Q: What does r2SCAN meta-GGA give for orthorhombic InSc₂N₃ (space group No. 71) (uniaxial [100] strain of +3%)?
A: The calculated energy gap is 1.53 eV.

Task: estimate the M06-SX result for tetragonal Ni₂PtZnN (space group No. 123).
Answer: calculated energy gap 0.00 eV

Task: estimate the DD-RSH-CAM result for MgAl2HfO6 (space group R3) (on the lattice of MgSc2HfO6).
Answer: calculated energy gap 7.25 eV

Task: estimate the r2SCANh result for Cu3Sc3SiSe8 (space group P-4) (-2.4% biaxial strain in the (001) plane).
Answer: calculated energy gap 2.09 eV

Task: estimate the WC result for orthorhombic SnSi₅ (space group No. 44) (uniaxial [001] strain of -1.5%).
Answer: calculated energy gap 0.15 eV

Task: estimate the HSE12s+SOC result for orthorhombic AgYBaTe₃ (space group No. 63).
Answer: calculated energy gap 1.11 eV

Task: estimate the SCAN+rVV10 result for tetragonal KRb₂CsS₂ (space group No. 115).
Answer: calculated energy gap 2.26 eV

Q: What does HSE06 hybrid DFT give for GaAlTeSSe (space group P1)?
A: The calculated energy gap is 1.69 eV.

Q: What does r2SCAN meta-GGA give for monoclinic Sr₄Br₃Cl₅ (space group No. 6) ([100], [010] shear strain component = +5.4%)?
A: The calculated energy gap is 5.60 eV.

When unstrained SrSe (NaCl structure, Fm-3m) is measured, the band gap is 3.81 eV (2 K, indirect, X-Gamma).
Task: estimate the HSE06 hybrid DFT result for rock-salt SrSe (space group Fm-3m) (-3.6% biaxial strain in the (001) plane, other dimensions held).
Answer: calculated energy gap 2.90 eV

Task: estimate the WC result for wolframite-type indium vanadate (under 3 GPa pressure).
Answer: calculated energy gap 1.66 eV

Q: What does vdW-DF-cx give for cubic Al₂RuHf (space group No. 216) (remark: doubtful: the gap is so narrow that the bands may be crossed or inverted)?
A: The calculated energy gap is 0.08 eV.

Q: What does HSE06 hybrid DFT give for Zr3MoRu2 (space group P4/mmm)?
A: The calculated energy gap is 0.00 eV.

Task: estimate the HSE06 hybrid DFT result for cubic ZrCa₆Se₈ (space group No. 225) (biaxially strained by -2.4% in the (111) plane).
Answer: calculated energy gap 2.38 eV

Q: What does HSE06 hybrid DFT give for hexagonal PtHfSi (space group No. 186)?
A: The calculated energy gap is 0.00 eV.

Q: What does r2SCAN meta-GGA give for LaCu4In (space group Cmmm)?
A: The calculated energy gap is 0.00 eV.